Calculated properties

| Crystal | Symmetry | System | Functional | Result |
|---|---|---|---|---|
| ZrV4 | No. 87 | - | PET-OMat-S (machine-learned potential) | lowest zone-centre optic mode frequency (negative when imaginary) 105.2 cm⁻¹ |
| C14H9I | Pnma | at 1.5 GPa | r2SCAN+D3(BJ) | lowest zone-centre optic mode frequency (negative when imaginary) 21.43 cm⁻¹ |
| In3Te4 | C2/m | - | PET-OMat-S (machine-learned potential) | lowest zone-centre optic mode frequency (negative when imaginary) 27.07 cm⁻¹ |
| UCr2 | Fd-3m | - | optPBE-vdW | lowest zone-centre optic mode frequency (negative when imaginary) 69.71 cm⁻¹ |
| Sc6Bi2P | P-62m | - | MACE-MPA-0 (machine-learned potential) | lowest zone-centre optic mode frequency (negative when imaginary) 68.32 cm⁻¹ |
| PbZnS2O8 | P-3 | - | MACE-MPA-0 (machine-learned potential) | lowest zone-centre optic mode frequency (negative when imaginary) -63.32 cm⁻¹ |
| Cu4Si2TeSe5 | No. 8 | - | PBEsol | lowest zone-centre optic mode frequency (negative when imaginary) 46.91 cm⁻¹ |
| Sn2In3AgAu3 | No. 20 | - | SevenNet-0 (machine-learned potential) | lowest zone-centre optic mode frequency (negative when imaginary) 14.00 cm⁻¹ |
| HfAl2SrO6 | No. 155 | - | SevenNet-l3i5 (machine-learned potential) | lowest zone-centre optic mode frequency (negative when imaginary) -230.9 cm⁻¹ |
| Hg2Cu2S3Te | Cm | - | PET-OMAD-S (machine-learned potential) | lowest zone-centre optic mode frequency (negative when imaginary) 30.52 cm⁻¹ |
| NiV | No. 51 | - | SevenNet-0 (machine-learned potential) | lowest zone-centre optic mode frequency (negative when imaginary) 39.52 cm⁻¹ |
| CoIrTi6 | No. 139 | - | MACE-MPA-0 (machine-learned potential) | lowest zone-centre optic mode frequency (negative when imaginary) 123.9 cm⁻¹ |
| Mn3Sn2S2 | R-3m | - | SevenNet-l3i5 (machine-learned potential) | lowest zone-centre optic mode frequency (negative when imaginary) 43.44 cm⁻¹ |
| Lu2SbO2 | I4/mmm | - | MACE-MPA-0 (machine-learned potential) | lowest zone-centre optic mode frequency (negative when imaginary) 32.74 cm⁻¹ |
| CaCoNiPb2 | P42/mmc | - | MACE-MPA-0 (machine-learned potential) | lowest zone-centre optic mode frequency (negative when imaginary) -38.61 cm⁻¹ |
| Cs2GeF6 | No. 225 | - | PBEsol | lowest zone-centre optic mode frequency (negative when imaginary) 61.02 cm⁻¹; relative permittivity εr (electronic contribution, averaged over directions) 2.114; polarization-averaged long-wavelength refractive index 1.454; birefringence (ne − no) 0.000 |
| Al5Co4Zr | No. 123 | - | MACE-MPA-0 (machine-learned potential) | lowest zone-centre optic mode frequency (negative when imaginary) 88.32 cm⁻¹ |
| Pd2LaEuAs2 | No. 164 | - | PET-OMat-S (machine-learned potential) | lowest zone-centre optic mode frequency (negative when imaginary) 61.87 cm⁻¹ |
| Sc2AlSi2 | Immm | - | MACE-MPA-0 (machine-learned potential) | lowest zone-centre optic mode frequency (negative when imaginary) 143.8 cm⁻¹ |
| Sc4NO3 | No. 221 | - | HSE06 | lowest zone-centre optic mode frequency (negative when imaginary) 225.7 cm⁻¹ |
| NbLi3O4 | No. 121 | - | MACE-MPA-0+D3(BJ) (machine-learned potential) | lowest zone-centre optic mode frequency (negative when imaginary) 226.5 cm⁻¹ |
| PdHF6 | No. 12 | - | optB88-vdW | lowest zone-centre optic mode frequency (negative when imaginary) 51.82 cm⁻¹ |
| WTl2Br6 | No. 225 | - | PET-OMat-S (machine-learned potential) | lowest zone-centre optic mode frequency (negative when imaginary) -31.08 cm⁻¹ |
| BaSi4O9 | No. 5 | - | MACE-MPA-0 (machine-learned potential) | lowest zone-centre optic mode frequency (negative when imaginary) 39.53 cm⁻¹ |